Relaxed structures from a DFT study of SiH2I adsorbed on Si-terminated NiSi2(111) precovered with 6.1 I per nm²

They can include metastable forms and reference structures, such as a clean host or a free molecule. Learned potentials proposed many of the starting structures, and made any amorphous part.

A slab (H2I8Ni36Si73), relaxed in rev-vdW-DF2 with the first 54 atoms held:
119
Lattice="11.5344 0 0 -5.7672 9.9891 0 0 0 27.5" pbc="T T F"
Si 0 2.22 6
Si 3.845 2.22 6
Si 7.69 2.22 6
Si -1.922 5.55 6
Si 1.922 5.55 6
Si 5.767 5.55 6
Si -3.845 8.879 6
Si 0 8.879 6
Si 3.845 8.879 6
Ni 1.922 1.11 6.785
Ni 5.767 1.11 6.785
Ni 9.612 1.11 6.785
Ni 0 4.44 6.785
Ni 3.845 4.44 6.785
Ni 7.69 4.44 6.785
Ni -1.922 7.769 6.785
Ni 1.922 7.769 6.785
Ni 5.767 7.769 6.785
Si 0 0 7.57
Si 3.845 0 7.57
Si 7.69 0 7.57
Si -1.922 3.33 7.57
Si 1.922 3.33 7.57
Si 5.767 3.33 7.57
Si -3.845 6.659 7.57
Si 0 6.659 7.57
Si 3.845 6.659 7.57
Si 1.922 1.11 9.139
Si 5.767 1.11 9.139
Si 9.612 1.11 9.139
Si 0 4.44 9.139
Si 3.845 4.44 9.139
Si 7.69 4.44 9.139
Si -1.922 7.769 9.139
Si 1.922 7.769 9.139
Si 5.767 7.769 9.139
Ni 0 0 9.924
Ni 3.845 0 9.924
Ni 7.69 0 9.924
Ni -1.922 3.33 9.924
Ni 1.922 3.33 9.924
Ni 5.767 3.33 9.924
Ni -3.845 6.659 9.924
Ni 0 6.659 9.924
Ni 3.845 6.659 9.924
Si 0 2.22 10.709
Si 3.845 2.22 10.709
Si 7.69 2.22 10.709
Si -1.922 5.55 10.709
Si 1.922 5.55 10.709
Si 5.767 5.55 10.709
Si -3.845 8.879 10.709
Si 0 8.879 10.709
Si 3.845 8.879 10.709
Si -1.887 3.322 12.293
Si 1.954 3.307 12.296
Si 5.796 3.314 12.289
Si -3.827 6.644 12.297
Si 3.864 6.645 12.295
Si 0.028 6.653 12.301
Si -5.74 9.969 12.301
Si -1.89 9.966 12.296
Si 1.958 9.981 12.299
Ni 0.033 2.198 13.034
Ni 3.884 2.189 13.028
Ni 7.727 2.217 13.024
Ni -1.898 5.545 13.034
Ni 1.945 5.527 13.037
Ni 5.782 5.534 13.039
Ni -3.817 8.859 13.036
Ni 0.043 8.875 13.049
Ni 3.875 8.859 13.05
Si 1.959 1.092 13.828
Si 9.637 1.098 13.836
Si 0.019 4.42 13.827
Si 3.865 4.409 13.821
Si 7.716 4.432 13.838
Si 1.954 7.745 13.84
Si 5.798 7.75 13.837
Si -1.887 7.763 13.83
Si 5.816 1.105 13.863
Si 0.054 2.187 15.49
Si 3.911 2.163 15.467
Si 7.762 2.226 15.461
Si -1.888 5.543 15.492
Si 1.958 5.505 15.49
Si 5.769 5.519 15.477
Si -3.801 8.842 15.496
Si 3.891 8.845 15.515
Si 0.078 8.869 15.516
Ni 1.98 1.068 16.081
Ni 5.865 1.108 16.138
Ni 9.667 1.085 16.089
Ni 0.018 4.406 16.081
Ni 3.865 4.368 16.074
Ni 7.712 4.447 16.1
Ni 1.985 7.716 16.102
Ni 5.811 7.735 16.099
Ni -1.854 7.772 16.083
Si 1.947 3.282 16.939
Si 5.805 3.329 16.948
Si -3.785 6.652 16.947
Si -1.899 3.307 16.972
Si 0.041 6.623 16.961
Si 3.898 6.579 16.964
Si -5.712 9.968 16.965
Si -1.853 9.984 16.971
Si 2.001 9.958 16.976
Si 4.127 6.267 19.317
I 0.093 0.03 19.442
I 4.088 0.261 19.44
I 1.742 3.317 19.403
I 9.335 3.283 19.443
I 0.016 6.62 19.44
I -3.633 6.883 19.402
I 2.136 9.686 19.454
I 5.412 4.115 19.796
H 2.843 6.073 20.035
H 4.965 7.303 19.97

A slab (H2I8Ni36Si73), relaxed in rev-vdW-DF2 with the first 54 atoms held:
119
Lattice="11.5344 0 0 -5.7672 9.9891 0 0 0 27.5" pbc="T T F"
Si 0 2.22 6
Si 3.845 2.22 6
Si 7.69 2.22 6
Si -1.922 5.55 6
Si 1.922 5.55 6
Si 5.767 5.55 6
Si -3.845 8.879 6
Si 0 8.879 6
Si 3.845 8.879 6
Ni 1.922 1.11 6.785
Ni 5.767 1.11 6.785
Ni 9.612 1.11 6.785
Ni 0 4.44 6.785
Ni 3.845 4.44 6.785
Ni 7.69 4.44 6.785
Ni -1.922 7.769 6.785
Ni 1.922 7.769 6.785
Ni 5.767 7.769 6.785
Si 0 0 7.57
Si 3.845 0 7.57
Si 7.69 0 7.57
Si -1.922 3.33 7.57
Si 1.922 3.33 7.57
Si 5.767 3.33 7.57
Si -3.845 6.659 7.57
Si 0 6.659 7.57
Si 3.845 6.659 7.57
Si 1.922 1.11 9.139
Si 5.767 1.11 9.139
Si 9.612 1.11 9.139
Si 0 4.44 9.139
Si 3.845 4.44 9.139
Si 7.69 4.44 9.139
Si -1.922 7.769 9.139
Si 1.922 7.769 9.139
Si 5.767 7.769 9.139
Ni 0 0 9.924
Ni 3.845 0 9.924
Ni 7.69 0 9.924
Ni -1.922 3.33 9.924
Ni 1.922 3.33 9.924
Ni 5.767 3.33 9.924
Ni -3.845 6.659 9.924
Ni 0 6.659 9.924
Ni 3.845 6.659 9.924
Si 0 2.22 10.709
Si 3.845 2.22 10.709
Si 7.69 2.22 10.709
Si -1.922 5.55 10.709
Si 1.922 5.55 10.709
Si 5.767 5.55 10.709
Si -3.845 8.879 10.709
Si 0 8.879 10.709
Si 3.845 8.879 10.709
Si -1.895 3.309 12.293
Si 1.951 3.317 12.296
Si 5.795 3.32 12.298
Si -3.816 6.647 12.294
Si 0.029 6.642 12.283
Si 3.871 6.652 12.293
Si -5.744 9.969 12.303
Si -1.896 9.967 12.295
Si 1.942 9.969 12.297
Ni 0.031 2.202 13.036
Ni 3.877 2.201 13.026
Ni 7.714 2.204 13.034
Ni -1.891 5.532 13.027
Ni 1.954 5.544 13.045
Ni 5.796 5.545 13.043
Ni 0.024 8.849 13.039
Ni -3.816 8.859 13.044
Ni 3.862 8.864 13.049
Si 1.954 1.091 13.829
Si 5.795 1.08 13.82
Si 9.64 1.095 13.838
Si 0.03 4.424 13.819
Si 3.871 4.424 13.805
Si 7.723 4.429 13.817
Si -1.898 7.746 13.85
Si 5.788 7.765 13.842
Si 1.95 7.758 13.87
Si 0.053 2.18 15.491
Si 3.902 2.171 15.478
Si 7.732 2.186 15.489
Si -1.862 5.505 15.456
Si 1.987 5.53 15.48
Si 5.811 5.535 15.499
Si -3.803 8.836 15.506
Si 0.041 8.822 15.476
Si 3.877 8.845 15.526
Ni 3.905 4.387 16.046
Ni 1.984 1.069 16.085
Ni 5.816 1.052 16.071
Ni 9.656 1.093 16.096
Ni 0.063 4.407 16.074
Ni 7.737 4.416 16.066
Ni -1.881 7.713 16.12
Ni 5.794 7.752 16.104
Ni 1.967 7.738 16.155
Si -1.877 3.32 16.949
Si 1.982 3.293 16.914
Si 5.824 3.279 16.908
Si 0.036 6.617 16.938
Si 0.048 -0.001 16.977
Si -3.807 6.622 16.956
Si 3.904 6.557 17
Si -1.869 9.949 16.97
Si 1.963 9.982 16.977
Si 3.437 6.947 19.335
I 0.088 0.327 19.439
I 5.737 3.378 19.357
I -1.853 3.707 19.402
I 1.984 3.665 19.369
I 7.386 6.794 19.405
H 1.951 6.98 19.444
H 4.082 8.279 19.424
I -1.831 9.848 19.448
I 7.712 0.203 19.456
I 4.133 6.014 21.554

A slab (H2I8Ni36Si73), relaxed in rev-vdW-DF2 with the first 54 atoms held:
119
Lattice="11.5344 0 0 -5.7672 9.9891 0 0 0 27.5" pbc="T T F"
Si 0 2.22 6
Si 3.845 2.22 6
Si 7.69 2.22 6
Si -1.922 5.55 6
Si 1.922 5.55 6
Si 5.767 5.55 6
Si -3.845 8.879 6
Si 0 8.879 6
Si 3.845 8.879 6
Ni 1.922 1.11 6.785
Ni 5.767 1.11 6.785
Ni 9.612 1.11 6.785
Ni 0 4.44 6.785
Ni 3.845 4.44 6.785
Ni 7.69 4.44 6.785
Ni -1.922 7.769 6.785
Ni 1.922 7.769 6.785
Ni 5.767 7.769 6.785
Si 0 0 7.57
Si 3.845 0 7.57
Si 7.69 0 7.57
Si -1.922 3.33 7.57
Si 1.922 3.33 7.57
Si 5.767 3.33 7.57
Si -3.845 6.659 7.57
Si 0 6.659 7.57
Si 3.845 6.659 7.57
Si 1.922 1.11 9.139
Si 5.767 1.11 9.139
Si 9.612 1.11 9.139
Si 0 4.44 9.139
Si 3.845 4.44 9.139
Si 7.69 4.44 9.139
Si -1.922 7.769 9.139
Si 1.922 7.769 9.139
Si 5.767 7.769 9.139
Ni 0 0 9.924
Ni 3.845 0 9.924
Ni 7.69 0 9.924
Ni -1.922 3.33 9.924
Ni 1.922 3.33 9.924
Ni 5.767 3.33 9.924
Ni -3.845 6.659 9.924
Ni 0 6.659 9.924
Ni 3.845 6.659 9.924
Si 0 2.22 10.709
Si 3.845 2.22 10.709
Si 7.69 2.22 10.709
Si -1.922 5.55 10.709
Si 1.922 5.55 10.709
Si 5.767 5.55 10.709
Si -3.845 8.879 10.709
Si 0 8.879 10.709
Si 3.845 8.879 10.709
Si -1.901 3.309 12.28
Si 1.936 3.313 12.3
Si 5.811 3.305 12.308
Si -3.814 6.642 12.284
Si 0.028 6.644 12.288
Si 3.868 6.648 12.307
Si -5.741 9.97 12.275
Si -1.884 9.98 12.286
Si 1.957 9.971 12.289
Ni 3.875 2.208 13.03
Ni -1.894 5.533 13.022
Ni 1.937 5.533 13.046
Ni 5.807 5.529 13.036
Ni -3.804 8.867 13.023
Ni 0.031 8.864 13.031
Ni 0.002 2.187 13.052
Ni 7.743 2.183 13.074
Ni 3.881 8.883 13.073
Si 1.95 1.101 13.799
Si 5.795 1.092 13.838
Si 0.016 4.417 13.846
Si 3.874 4.429 13.818
Si 7.729 4.414 13.847
Si -1.883 7.746 13.822
Si 5.81 7.748 13.811
Si 1.946 7.758 13.84
Si 9.641 1.087 13.966
Si -1.877 5.531 15.44
Si -3.746 8.837 15.416
Si 0.031 2.171 15.45
Si 3.895 2.202 15.481
Si 7.754 2.161 15.533
Si 1.946 5.519 15.501
Si 5.835 5.501 15.485
Si 0.051 8.85 15.479
Si 3.904 8.849 15.492
Ni 1.966 1.092 16.054
Ni 5.805 1.083 16.096
Ni 0.017 4.384 16.115
Ni 3.892 4.428 16.069
Ni 7.752 4.386 16.113
Ni -1.86 7.731 16.083
Ni 1.97 7.748 16.101
Ni 5.851 7.718 16.072
Ni 9.67 1.076 16.389
Si -5.602 9.858 16.834
Si 1.987 3.327 16.949
Si 3.899 6.629 16.939
Si 5.792 3.309 16.963
Si -1.893 3.382 17.013
Si -3.775 6.611 16.967
Si 0.039 6.623 16.974
Si 1.893 9.932 17.039
Si -1.892 9.956 16.954
Si 10.496 1.08 18.605
H 0.334 1.602 18.854
I 3.401 0.058 19.4
I 5.644 3.378 19.428
I 1.942 3.586 19.428
I -0.141 6.638 19.447
I 3.871 6.958 19.401
I 7.625 6.596 19.457
I 1.469 9.972 19.501
H 10.153 0.015 19.58
I 9.465 3.239 19.755

A slab (H2I8Ni36Si73), relaxed in rev-vdW-DF2 with the first 54 atoms held:
119
Lattice="11.5344 0 0 -5.7672 9.9891 0 0 0 27.5" pbc="T T F"
Si 0 2.22 6
Si 3.845 2.22 6
Si 7.69 2.22 6
Si -1.922 5.55 6
Si 1.922 5.55 6
Si 5.767 5.55 6
Si -3.845 8.879 6
Si 0 8.879 6
Si 3.845 8.879 6
Ni 1.922 1.11 6.785
Ni 5.767 1.11 6.785
Ni 9.612 1.11 6.785
Ni 0 4.44 6.785
Ni 3.845 4.44 6.785
Ni 7.69 4.44 6.785
Ni -1.922 7.769 6.785
Ni 1.922 7.769 6.785
Ni 5.767 7.769 6.785
Si 0 0 7.57
Si 3.845 0 7.57
Si 7.69 0 7.57
Si -1.922 3.33 7.57
Si 1.922 3.33 7.57
Si 5.767 3.33 7.57
Si -3.845 6.659 7.57
Si 0 6.659 7.57
Si 3.845 6.659 7.57
Si 1.922 1.11 9.139
Si 5.767 1.11 9.139
Si 9.612 1.11 9.139
Si 0 4.44 9.139
Si 3.845 4.44 9.139
Si 7.69 4.44 9.139
Si -1.922 7.769 9.139
Si 1.922 7.769 9.139
Si 5.767 7.769 9.139
Ni 0 0 9.924
Ni 3.845 0 9.924
Ni 7.69 0 9.924
Ni -1.922 3.33 9.924
Ni 1.922 3.33 9.924
Ni 5.767 3.33 9.924
Ni -3.845 6.659 9.924
Ni 0 6.659 9.924
Ni 3.845 6.659 9.924
Si 0 2.22 10.709
Si 3.845 2.22 10.709
Si 7.69 2.22 10.709
Si -1.922 5.55 10.709
Si 1.922 5.55 10.709
Si 5.767 5.55 10.709
Si -3.845 8.879 10.709
Si 0 8.879 10.709
Si 3.845 8.879 10.709
Si -1.899 3.318 12.294
Si 1.946 3.323 12.284
Si 5.79 3.305 12.293
Si -3.817 6.645 12.3
Si 0.031 6.646 12.295
Si 3.876 6.644 12.291
Si -5.742 9.98 12.298
Si -1.891 9.969 12.293
Si 1.958 9.963 12.3
Ni 0.026 2.219 13.032
Ni 3.861 2.197 13.03
Ni 7.714 2.193 13.028
Ni -1.892 5.538 13.039
Ni 1.956 5.543 13.037
Ni 5.797 5.522 13.041
Ni -3.816 8.869 13.037
Ni 0.039 8.861 13.042
Ni 3.879 8.855 13.056
Si 1.938 1.097 13.841
Si 5.786 1.095 13.825
Si 9.645 1.097 13.825
Si 0.037 4.436 13.846
Si 3.869 4.418 13.818
Si 7.725 4.413 13.824
Si 5.804 7.744 13.818
Si -1.89 7.759 13.828
Si 1.955 7.748 13.867
Si 0.034 2.225 15.463
Si 3.866 2.181 15.459
Si 7.733 2.168 15.486
Si -1.863 5.527 15.497
Si 2 5.534 15.478
Si 5.824 5.498 15.49
Si 0.077 8.84 15.507
Si 3.923 8.827 15.523
Si -3.784 8.859 15.495
Ni 1.934 1.092 16.107
Ni 5.795 1.073 16.075
Ni 9.659 1.078 16.075
Ni 0.065 4.442 16.113
Ni 3.895 4.392 16.071
Ni 7.758 4.385 16.078
Ni 2.004 7.739 16.143
Ni 5.854 7.717 16.071
Ni -1.856 7.755 16.081
Si 1.966 3.308 16.927
Si 5.817 3.284 16.919
Si -3.762 6.613 16.934
Si -5.736 9.956 16.938
Si -1.859 3.296 16.968
Si 0.051 6.648 16.982
Si 3.977 6.604 16.992
Si -1.891 9.974 16.965
Si 1.97 9.978 16.968
Si 3.423 6.461 19.338
I 3.569 0.194 19.425
I 7.48 0.262 19.42
I -1.641 3.29 19.441
I 5.504 3.541 19.368
H 2.609 5.21 19.369
I 7.7 6.59 19.39
I 5.504 9.671 19.38
I -0.119 6.773 19.464
H 2.635 7.707 19.495
I 4.564 6.468 21.569
